compound, case, functional, remark, Si-29 contact hyperfine constant [MHz], ²⁹Si anisotropic HFCC A_aniso (A∥ = A_iso + 2A_aniso) [MHz]
4H-SiC, "molybdenum at an interstitial site (Mo_i), 4H polytype, charge +1, spin 1/2, about C3v symmetry, nucleus: Si with 4 C at 1.83 to 1.88 Å, 3.99 Å from the atom with the most spin, mean of 3 alike", HSE06, the isotropic part lacks core polarization, 4.18, -0.28
Si, "defect pair of a substitutional zinc dopant and cobalt at an interstitial site (Zn_Si–Co_i), charge -1, spin 1, about C3v symmetry, nucleus: Si with 4 Si at 2.35 to 2.36 Å, 4.6 Å from the atom with the most spin, mean of 3 alike", HSE06, the isotropic part lacks core polarization, -4.66, -0.53